First-principles data

Ag<sub>2</sub>ScInS<sub>4</sub> (I-4, No. 82); DFT-r2SCAN; hole eff. mass (ab plane): 3.7 mₑ; c-axis hole effective mass: 2.5 mₑ
K<sub>2</sub>FePu<sub>3</sub>O<sub>12</sub> (C2/m, No. 12); DFT-r2SCAN; hole mass m<sub>h</sub> at 15 degrees from [101]: 3.0 mₑ; hole effective mass along the b axis: 6.7 mₑ; hole mass m<sub>h</sub> at 17 degrees from [10−1]: 8.4 mₑ